Computed values

Pb3SnS4 [R-3m], neutral Sn vacancy, 32-atom cell, from the pure elements | SevenNet-l3i5 (machine-learned potential) | defect formation enthalpy ΔH<sub>f</sub>: 1.04 eV
Ag-Cu compound Ag<sub>3</sub>Cu<sub>5</sub> [#99], point defect Ni<sub>Ag</sub> (site 2 of 3), substituted fraction x = 1/12 | r2SCAN | near-Fermi-level density of states (DOS, window half-width ≈ 0.4 eV): 0.305 states/eV per atom
MnPd14Ga [P4/mmm] | r2SCAN | near-Fermi-level density of states (DOS, window half-width ≈ 0.4 eV): 1.046 states/eV per atom | spin polarization near E<sub>F</sub>: -11.81 % | highest spin magnetic moment among all atomic sites: 4.273 Bohr magnetons
Sc-Rh-Ni-Sn compound Sc<sub>3</sub>RhNi<sub>2</sub>Sn<sub>3</sub> [#189], (10-10) surface plane, 18.8 Å thick film | PBEsol | work function: 3.84 eV
Fe-Co-Ni-Pt compound FeCoNi<sub>5</sub>Pt [#71] | MACE-MPA-0 (machine-learned potential) | polycrystalline transverse sound velocity: 3.162 km s⁻¹ | Debye temperature from elastic constants: 461.4 K
La4In3GaO12 [P-1] | PBEsol | average electron effective mass: 0.50 m0
Ta-Co-Ir-Al compound Ta<sub>4</sub>Co<sub>3</sub>Ir<sub>3</sub>Al<sub>6</sub> [#42] | PET-OMat-S (machine-learned potential) | Voigt–Reuss–Hill shear modulus: 53.24 GPa | polycrystalline Young's modulus (Hill): 145.7 GPa | highest Γ-point phonon frequency of the simulation cell: 383.4 cm^-1 | E<sub>mix</sub> (ref. Ta<sub>2</sub>Co<sub>3</sub>Al<sub>3</sub> and Ta<sub>2</sub>Ir<sub>3</sub>Al<sub>3</sub>, both P-4m2): -0.935 meV per atom | Poisson's ratio (Voigt–Reuss–Hill average): 0.368 | speed of sound (longitudinal, polycrystalline): 4.691 km s⁻¹
Pt-Ni compound PtNi<sub>6</sub> [#148] | LDA | near-Fermi-level density of states (DOS, window half-width ≈ 0.4 eV): 1.625 states/eV per atom | spin polarization near E<sub>F</sub>: -51.23 % | highest spin magnetic moment among all atomic sites: 0.611 Bohr magnetons